Simulation summary

PBE+D3(BJ) run on Ti₂Pt₃Se₁₀ (P3̄m1, trigonal), under biaxial strain of -0.5% in the (112̄0) plane (remark: doubtful) finished: electronic DOS in a window of about ±0.4 eV centered on the Fermi energy = 0.306 states/eV per atom
DFT (PBE) run on CoNiGeSi (Pmm2) finished: electronic DOS in a window of about ±0.4 eV centered on the Fermi energy = 0.432 states/eV per atom, degree of spin polarisation around EF = -29.29 %, maximum spin magnetic moment on a single atom = 0.514 μB
r2SCAN meta-GGA run on WMo₂VS₈ (Imm2, orthorhombic), under biaxial strain of -3.6% in the (010) plane finished: electronic DOS in a window of about ±0.4 eV centered on the Fermi energy = 0.235 states/eV per atom
PBE+D3(BJ) run on ordered W₀.₅Mo₀.₅Te₂ (P2₁/m, monoclinic), uniaxial strain ε = +2.4% along [100] (remark: doubtful: the average over energy may be far from the value at the Fermi level itself, and can even change the other way) finished: electronic DOS in a window of about ±0.4 eV centered on the Fermi energy = 0.364 states/eV per atom